YZrTiNi9 (R3m), (0001) in-plane biaxial strain of +2%, no out-of-plane cell relaxation by PBEsol -> density of states within about 0.4 eV of the Fermi energy 1.131 states/eV per atom, energy relative to the unstrained structure 13.30 meV per atom, mean in-plane stress σ∥ (positive = tensile) 7.813 GPa
BaTa2As2O11 (R-3m), +1.5% shear strain between [1-100] and [11-20] by vdW-DF2 -> theoretical minimum direct band gap 2.894 eV
CsCrAs2S7 (C2), in the CsCrP2S7 lattice by LDA -> net magnetization 0.27 Bohr magnetons per atom
CrCu3 (I4/mmm) by LDA -> magnetocrystalline anisotropy constant K (K > 0 for an easy axis) -0.153 MJ/m³, atomic orbital magnetic moment (most magnetic element) -0.012 μ_B, Poisson's ratio (Voigt–Reuss–Hill average) 0.311, polycrystalline longitudinal sound velocity 5.555 km s⁻¹, transverse sound velocity vt of the polycrystalline aggregate 2.911 km s⁻¹, θD from the mean sound velocity 429.9 K
KB2SbO6 (R-3) by PBEsol -> incompressibility 62 GPa
Ti2Cu3 (P4/nmm), (001) biaxial strain, ε = +2.4% by MACE-MPA-0 (machine-learned potential) -> energy relative to the unstrained structure 9.361 meV per atom, mean in-plane stress σ∥ (positive = tensile) 4.534 GPa
HfTaSi4C6 (Cm) by PBEsol -> optical reflectivity at a wavelength of 589 nm 29.77 %, real part of the complex refractive index at 589 nm 3.330, optical extinction coefficient at a wavelength of 589 nm 0.465, real part of the complex refractive index at 193 nm 2.176, optical extinction coefficient at a wavelength of 193 nm 1.595
Nb3MoN4 (P-6m2), +1.5% biaxial strain in the (0001) plane, other dimensions held by CHGNet 0.3.0 (machine-learned potential) -> energy relative to the unstrained structure 8.423 meV per atom, mean in-plane stress σ∥ (positive = tensile) 8.089 GPa
Ca2Mo2NO5 (P4/mmm) by PBEsol -> density of states within about 0.2 eV of the Fermi energy 0.229 states/eV per atom, modulus of rigidity (Hill average) 86.97 GPa, Young's modulus E in the Hill approximation 229.0 GPa, elastic stiffness constant C11 414.5 GPa, elastic stiffness constant C12 116.3 GPa, elastic stiffness constant C13 101.1 GPa
GdPd2Si2 (I4/mmm), under uniaxial strain of -1.5% in the [001] direction by optPBE-vdW -> net magnetization 1.40 Bohr magnetons per atom
MgCo2BiO6 (R3), pressure: 16 GPa by PET-OMat-S (machine-learned potential) -> average volume per atom 9.5 Å3/atom
SiSe2 (I-42d), pressure: 6 GPa by HSE06 -> theoretical VBM–CBM gap 2.46 eV [measured: SiSe2 (phase not stated) at ambient pressure: band gap 2.4 eV]